First-principles data

OH-terminated amorphous SiO$_2$ (4.1 OH nm⁻²), band of the C-H stretch of CH bonded to two C and Hf (5 modes per cell) at the reacting site before the step O-H* + (O)2Hf(C5H5)(NMe2)* → (O)3Hf(C5H5)* + HNMe2 (earlier: HfCp(NMe2)3 binds at O-H and loses NMe2 as HNMe2, then the grafted group loses NMe2 as HNMe2 to another O-H), 1.5 nm² cell by DFT-PBEsol (remark: not checked against measurements; one small patch, and a learned potential made the glass; rough, from few k-points) -> integrated IR absorption intensity per cell, summed over both in-plane polarisations 22 km/mol
β-Si3N4(0001) with 6.0 NH2 and 6.0 NH per nm², band of the N-H stretch of hydrogen-bonded NH2 bonded to Si (one mode per cell) at the reacting site before the step N-HfCl(NH2)2* + NH3 → N-Hf(NH2)3* + HCl (earlier: HfCl4 binds at N-H and loses Cl as HCl, then NH3 replaces the grafted group's Cl with NH2, releasing HCl (twice)), 1.5 nm² cell by r2SCAN+rVV10 (remark: not checked against measurements) -> infrared band strength per cell for out-of-plane polarisation 25 km/mol